Gd/Ta co-doped tetragonal Hf$_{0.5}$Zr$_{0.5}$O$_{2}$ (P42/nmc) with 6.25% Gd and 6.25% Ta on the cation sites, stress-free, one quasi-random Hf14Zr14Gd2Ta2O64 cell
functional: DFT-LDA
remark: the same calculation in r2SCAN+rVV10 missed its lab check
total energy relative to the ferroelectric orthorhombic phase (Pca21): 22.1 meV per formula unit

non-polar orthorhombic (Pbcn) HfO2 with Ti on 9.38% of the cation sites, stress-free, one quasi-random Hf29Ti3O64 cell
functional: HSE06 on r2SCAN+rVV10 geometries
remark: not checked against measurements
total energy relative to the ferroelectric orthorhombic phase (Pca21): -33.7 meV per formula unit

tetragonal (P42/nmc) phase of HfO$_{2}$ doped with Dy on 12.5% of cation sites, with 3.12% of the O sites vacant for charge compensation, stress-free, one quasi-random Hf28Dy4O62 cell
functional: DFT (PBEsol)
remark: the same calculation in r2SCAN+rVV10 missed its lab check; the tetragonal cell is distorted, and is tetragonal only on average
total energy relative to the ferroelectric orthorhombic phase (Pca21): -9.9 meV per formula unit

P21/c-phase ZrO$_{2}$ with 3.12% of the cation sites taken by Ga and 1.56% of the anion sites taken by F, stress-free, one quasi-random Zr31GaO63F cell
functional: HSE06 on r2SCAN+rVV10 geometries
remark: not checked against measurements
total energy relative to the ferroelectric orthorhombic phase (Pca21): -61.3 meV per formula unit

tetragonal (P42/nmc) Hf0.5Zr0.5O2 with Sc on 6.25% of the cation sites, compensating vacancies on 1.56% of the O sites and uncompensated vacancies on 1.56% of the O sites, stress-free, one quasi-random Hf15Zr15Sc2O62 cell
functional: r2SCAN meta-GGA
remark: the same calculation in r2SCAN+rVV10 missed its lab check
total energy relative to the ferroelectric orthorhombic phase (Pca21): 28.2 meV per formula unit

monoclinic (P21/c) HfO2 with V on 12.5% of the cation sites and N on 6.25% of the anion sites, stress-free, one quasi-random Hf28V4O60N4 cell
functional: r2SCAN+rVV10
remark: not checked against measurements
total energy relative to the ferroelectric orthorhombic phase (Pca21): -28.3 meV per formula unit

Fe-doped antipolar orthorhombic Pbca HfO$_{2}$ with 12.5% Fe on the cation sites and 3.12% charge-compensating O vacancies on the O sites, stress-free, one quasi-random Hf28Fe4O62 cell
functional: DFT (PBEsol)
remark: not checked against measurements; an electronic state is unsure
total energy relative to the ferroelectric orthorhombic phase (Pca21): -5.7 meV per formula unit

nonpolar orthorhombic Pbcn HfO$_{2}$ co-doped with 3.12% Sc on the cation sublattice and 1.56% F on the anion sublattice, stress-free, one quasi-random Hf31ScO63F cell
functional: r2SCAN meta-GGA
remark: not checked against measurements
total energy relative to the ferroelectric orthorhombic phase (Pca21): 25.0 meV per formula unit